First-principles data

formula	case	theory	remark	additional specific resistance due to the solute [fΩ m²]	Sharvin-corrected specific resistance [fΩ m²]	⟨R⟩, average electron reflection probability [%]	Landauer conductance divided by cross-sectional area [×10¹⁵ S/m²]
H at the Σ = 9 (221)[1-10] symmetric tilt grain boundary in fcc Ir	interstitial, 4.51 solute atoms/nm²	LAK + Landauer transport	the same calculation in r2SCAN missed its lab check on pure metals' clean boundaries; may not be converged	0.054	0.728	58.4	0.8017